PBEsol run on C3 Si1 in No. 156, applied [0001]–[1-100] shear of +1.2% finished: mean distance to the nearest neighbour = 1.643 Å, shortest distance from Si to its first shell of neighbours = 1.782 Å, longest distance from Si to its first shell of neighbours = 1.903 Å
r2SCAN run on Ge1 Si1 Ta1 Ti1 in No. 25, uniaxial strain ε = -2% along [010] finished: density of states within about 0.2 eV of the Fermi level = 0.440 states/eV per atom, energy relative to the unstrained cell = 1.920 meV/atom, uniaxial stress, positive in tension = -2.243 GPa
PBE run on N2 Sc1 Y1 in No. 156 finished: formation energy = -1.9 eV/atom
PBE+U run on Cr3 Mo1 O12 Sr4 in No. 123 finished: formation energy = -2.7 eV/atom
LDA run on CdI2-type hafnium disulfide, uniaxial strain ε = +1% along [11-20] finished: energy relative to the unstrained cell = 0.739 meV/atom, uniaxial stress, positive in tension = 1.423 GPa
HSE06 run on SiGe5N8 in Pm finished: calculated band gap = 4.1 eV
r2SCAN run on K4 P2 Zn1 in No. 20, +4.5% (001) biaxial strain finished: lattice constant a = 5.960 Å, lattice constant b = 10.19 Å, lattice constant c = 15.41 Å, density = 2.013 g/cm³, mean distance to the nearest neighbour = 2.884 Å, shortest distance from Zn to its first shell of neighbours = 2.196 Å
PBE run on AlVRe2 in F-43m, +3% uniaxial strain along [001], other dimensions held finished: density of states at the Fermi level = 0.940 states/eV per atom, mean Fermi velocity = 3.700 10⁵ m/s
PET-MAD-S 1.6 (machine-learned potential) run on Si4 Ta1 V1 in No. 3, +2% (001) biaxial strain finished: volume = 14 Å³/atom
PET-OMat-S (machine-learned potential) run on Cr1 O1 Pd1 Se1 in No. 6, uniaxial strain ε = +3% along [100] finished: energy relative to the unstrained cell = 3.721 meV/atom, uniaxial stress, positive in tension = 2.256 GPa
PBE+D3(BJ) run on Br2 Lu1 O2 Sc1 in No. 99, -2.4% (001) biaxial strain finished: lattice constant a = 3.581 Å, lattice constant c = 8.442 Å, density = 6.316 g/cm³, mean distance to the nearest neighbour = 2.402 Å, shortest distance from Sc to its first shell of neighbours = 2.072 Å, longest distance from Sc to its first shell of neighbours = 2.072 Å
PBEsol run on ordered CdSe0.5Te0.5 in No. 115, -1.6% (001) biaxial strain finished: lowest optical phonon at the zone centre (negative if imaginary) = 32.13 cm⁻¹